Compound & Symmetry & Theory & Result \\
\hline
triclinic La3Re2O9 & #2 & r2SCAN+rVV10 & ΔH_f -2.9 eV/atom \\
MgPtF6 & R-3 & DFT-r2SCAN & cell volume per atom 12 Å³ per atom \\